Computed values

With r²SCAN, we obtain for a free-standing 0.67 nm thick (100) film of NbP (space group I41md) (4 atomic layers, with 2.6 O atoms/nm² adsorbed in an ordered layer on the top face, 300 K, current along [001]) (remark: not checked against measurements; magnetic here, unlike the bulk, perhaps spuriously; functionals differ widely on its moments) a ballistic conductance normalised to width of 2.04 G₀/nm, a G_ballistic/A of 0.236 ×10¹⁵ S/m², a ballistic conductance per unit area relative to bulk of 9.31, a ratio of electrical conductivity to that of the bulk for a common constant relaxation time of 7.98, a G↑/(G↑ + G↓) in the ballistic limit (↑ = majority spin) of 54 % and a ballistic conductance ratio G/G_clean (same crystallographic direction) of 0.853.

Calculations on randomly distributed substitutional Ru on Cu sites in CuAl₂ (space group I4/mcm, No. 140) (36% of Cu sites, equivalent to 11.9 per 100 total lattice sites, no thermal vibrations, isotropic average) with r²SCAN + Kubo-Greenwood on PBEsol geometries yield a residual resistivity ρ0 of 58.2 uOhm cm and a residual resistivity per unit defect concentration of 4.9 μΩ cm per % of sites.

Calculations on a Ga atom (with a share of the trapped electrons; neighbours O at 1.82, 1.85 and 1.88 Å; nearest metal In at 2.69 Å; 4.02 Å from the defect) at interstitial H (charge -1; as a hydroxyl; nearest metals In at 2.6 Å, In at 2.6 Å, In at 2.8 Å, In at 2.9 Å and Zn at 2.9 Å) in amorphous In-Ga-Zn-O (In:Ga:Zn = 10:1:1) with HSE06 on r²SCAN geometries (remark: such values missed their lab check; a learned potential made the glass; metals trap two of the electrons, and in HSE06 such forms are almost never as stable as charge +1; includes a lasting rearrangement of the glass) yield a ⁷¹Ga quadrupolar coupling constant C_Q of 15.8 MHz and an EFG asymmetry parameter η of 0.30.

With TASK on r²SCAN geometries, we obtain for BAs (F-43m) with a substitutional germanium concentration of 2.3×10²¹ cm⁻³ (6.25% of the arsenic sublattice) (non-SOC calculation, ordered array of neutral impurities, host at its undoped r2SCAN lattice constants) (remark: the same calculation in HSE06 missed its lab check) a rigid-band optical mass of the undoped host at the same hole density of 0.342 m_e and a rigid-band unscreened plasma energy of the pristine host at equal hole density of 3.03 eV.